When an O atom (bonded to 3 In and 1 Ga; 3.27 Å from the defect) at an O vacancy holding one H (charge +1; as H on metal; the missing O was bonded to 1 In, 1 Ga and 2 Zn; nearest metals Ga at 1.9 Å, Zn at 2.3 Å, Zn at 2.4 Å, In at 2.5 Å and Zn at 3.2 Å) in InGaZnO$_4$ with an amorphous structure is calculated with HSE06 on r2SCAN geometries (remark: such values missed their lab check; a learned potential made the glass), the NQCC C_Q for ¹⁷O is -2.74 MHz.